Simulation summary

At the HSE06 on r2SCAN+rVV10 geometries level, antipolar orthorhombic (Pbca) ZrO2 with uncompensated vacancies on 3.12% of the O sites (stress-free, Zr32O62 cell) (remark: not checked against measurements) shows an E_HOMO − E_HOMO(polar Pca2_1 phase), anion-aligned of 0.14 eV and a conduction-band offset relative to the polar Pca21 phase (anion-aligned) of -0.15 eV.

According to LDA on PBEsol geometries, randomly placed interstitial O atoms in Al3Sc (Pm-3m) (12.0 per 100 lattice sites) has a N(EF) of 0.37 states/(eV atom).

According to r2SCAN+rVV10, a single W adatom at an A step (with a square microfacet) of Pt(111) (remark: this method missed its lab check on barriers; the adatom is metastable, as it's lower once it enters or rearranges the surface; the program warned about an electronic state; the slab's magnetism may be an artefact) has a hopping activation energy on the upper side of the step, on the terrace of 0.206 eV, an edge-diffusion activation barrier at the lower step edge (hop mechanism) of 1.123 eV, an Ehrlich–Schwoebel barrier for hopping (step-descent saddle energy minus terrace saddle energy) of 0.861 eV and an EES (exchange), descent saddle relative to terrace saddle of -0.344 eV.

According to LDA, antipolar orthorhombic (Pbca) Hf0.5Zr0.5O2 doped with 18.8 cat.% Ga, charge-compensated by oxygen vacancies on 4.69% of the O sites (cell and ions relaxed to zero stress, single Hf13Zr13Ga6O61 SQS cell) (remark: not checked against measurements) has a ΔE vs. Pca2_1 of -11.5 meV per formula unit.

At the rev-vdW-DF2 level, the reaction Ru(CO)3* → Ru(CO)2* + CO* on Ru(10-11) (remark: this method puts whole depositions too far uphill; a ligand is bound by another atom than usual) shows a surface reaction energy ΔE, each adsorbate in its own cell of -0.70 eV.

At the ωB97M-V/C-PCM//B3LYP-D4 level, rupture of the silicon–carbon bond of the low-k organosilicate model compound Si(OSiH3)3-CH3 by H3PO4 in an aqueous medium (explicit solvation by 3 further H2O, 1 mol dm⁻³ etchant, associative mechanism as an alternative to the lowest route found) (remark: this method missed its lab check) shows an effective activation Gibbs energy at 25 °C (maximum rise above the lowest preceding minimum, reactants included) of 201.9 kJ mol⁻¹.

At the r2SCAN+rVV10 level, the reaction MoCl5 → MoCl4* + Cl* at a full inhibitor layer of pivalic acid (bound by tBuCOOH + OH* → C5H9O2* + H2O; 3.6 per nm²), less one molecule per cell, on a-Al2O3 (7.2 OH/nm²) (A = 1.11 nm² per cell) (remark: not checked against measurements; a surface atom is drawn up, over an unknown barrier; in the adsorbed product the ligand only bridges to the surface; one patch of a glass that a learned potential made; other bonds change too; the slab has a lower form) shows a ΔE_rxn (separated reactants → adsorbed products) of -2.09 eV.

At the PBEsol level, Si-site Al at the symmetric tilt grain boundary with (112) boundary plane and [1-10] tilt axis in C11b WSi2 (solute concentration at the boundary of 1 atom/0.82 nm²) (remark: not checked against measurements) shows a min E_seg vs. substitutional solute in bulk WSi2 (E_seg < 0: segregation favored) of -0.08 eV.